Formula  Space group  System  Theory  Remark  Classical activation energy for electron capture at charge 0, from the CC diagram [eV]  Electron capture barrier from Marcus theory (initial charge state 0) [eV]
beta-gallium oxide  C2/m  Ca-vacancy pair (Ca_Ga–V_O), Ga site: 6-fold O coordination, mean distance 2.00 Å, O site: 3-fold Ga coordination, mean distance 1.87 Å, net moment 1 μB (q = 0) and 0 μB (q = -1), metastable geometry for q = 0  DD-r2SCAN  one charge is never the lowest (negative U); such barriers missed their lab check, and real ones can be far lower  0.15  0.17